First-principles data

compound & system & theory & remark & result \\
\hline
a-In–Ga–Zn–O with cation ratio In:Ga:Zn = 2:2:1 & O atom (neighbours Ga at 1.86 Å (which has 4 O), Ga at 1.90 Å (5 O), In at 2.14 Å (6 O)), pristine, quenched model 6 & r2SCAN meta-GGA & not checked against measurements; a learned potential made the glass & initial-state contribution to the O 1s binding energy shift from the average over O atoms in the defect-free film 0.06 eV \\
Si$_{0.75}$Ge$_{0.25}$(001)-2×1 with H surface coverage, in-plane lattice constant fixed to that of Si (ε = −1.0%) & reaction Si2H6(g) + H* → SiH3* + SiH4(g) (exchange with a surface group; the molecule's Si atom gives one of its own H atoms to the leaving group, and takes the surface's) at a surface Si atom, 2.36 nm² simulation cell & HSE06-D3(BJ)//r²SCAN+rVV10 & not checked against measurements; one random arrangement of the alloy & E$_a$ from the adsorbed state 1.90 eV; apparent barrier referenced to separated reactants 1.36 eV; reverse barrier from the adsorbed products 1.98 eV; E$_a$,overall incl. desorption (largest energy increase from any state to a later one) 1.90 eV \\
clean copper (111) surface & reaction HfCl4 → HfCl3* + Cl* at a full inhibitor layer of butylamine (bound by BuNH2 → C4H10N* + ½ H2; 6.1 per nm²), 10 Pa gas pressure, 1.48 nm² cell & transition-state theory on r²SCAN+rVV10 & not checked against measurements; a product has no bond to the surface, and might desorb; an inhibitor lifts off the surface, over an unknown barrier; from a constrained structure, not a true saddle; includes a rearrangement of the surface; the inhibitors move aside, over an unknown barrier; the product can fall back, so it assumes a further step that takes 1 s; with estimated vibrations & log10 of the net rate per site in s⁻¹ at 150 °C, for this reaction in the absence of competing ones -2.0; log10 of the net rate per site in s⁻¹ at 250 °C, for this reaction in the absence of competing ones -2.8; log10 of the net rate per site in s⁻¹ at 350 °C, for this reaction in the absence of competing ones -4.2 \\
Ru(cyclo[CH2CHCHCHCHCH])(cymene) adsorbed on Ru(10-11) & cymene: p-cymene & optB88-vdW//rev-vdW-DF2 & the same calculation in rev-vdW-DF2 missed its lab check & E$_f$ [reference phases: Ru(s), CH$_4$(g), H$_2$(g)] 11.33 eV \\
a-In–Ga–Zn–O with cation ratio In:Ga:Zn = 1:1:2 & Zn atom (neighbours O at 1.89, 1.93 and 1.94 Å; nearest metal Zn at 2.92 Å; 1.82 Å from the defect) at an O vacancy (charge +1; the missing O was bonded to 1 In, 1 Ga and 2 Zn; nearest metals Zn at 1.8 Å, In at 2.0 Å, Zn at 2.3 Å, Ga at 2.5 Å and Zn at 3.2 Å) & r2SCAN meta-GGA & not checked against measurements; a learned potential made the glass; it may ionize in a larger cell; the isotropic part lacks core polarization; this form is never the stable one in HSE06 & isotropic ⁶⁷Zn hyperfine coupling constant 145 MHz; ⁶⁷Zn HFC tensor principal value of least magnitude 137 MHz; intermediate-magnitude principal value of the ⁶⁷Zn hyperfine tensor 139 MHz; largest-magnitude ⁶⁷Zn A-tensor principal component 158 MHz \\
baddeleyite-type hafnium oxide & La replacing Hf (LaHf), ground-state structure at each charge state q & r2SCAN meta-GGA & not checked against measurements & (0/-) thermodynamic transition level above the valence band edge 0.16 eV; dε(0/-1)/dP, referenced to the VBM 7 meV/GPa; ∂(E$_{CBM}$ − ε(0/-1))/∂P -2 meV/GPa \\
Li adatom on free-standing 1H-WS$_2$ monolayer with a W monovacancy & adatom binding site, substrate supercell of 80 atoms & HSE06+rVV10 on r²SCAN+rVV10 geometries & - & HOMO energy relative to the vacuum level on the atom's side -5.48 eV; energy of the lowest unoccupied state referenced to the atom-side vacuum level -4.80 eV \\
amorphous phase of InGaZnO$_4$ (3 K/ps quench) & Ga atom (bonded to 5 O; 3.45 Å from the defect) at an O vacancy (charge 0; the missing O was bonded to 3 In and 1 Zn; nearest metals Zn at 1.7 Å, In at 1.8 Å, In at 2.6 Å, In at 3.1 Å and In at 3.3 Å) & r2SCAN meta-GGA & not checked against measurements; a learned potential made the glass; with the core hole its sign may differ & initial-state contribution to the Ga 1s binding energy shift from the average over Ga atoms in the defect-free film -0.06 eV; initial-state Ga 1s core-level binding energy shift relative to the same atom in the defect-free structure -0.07 eV \\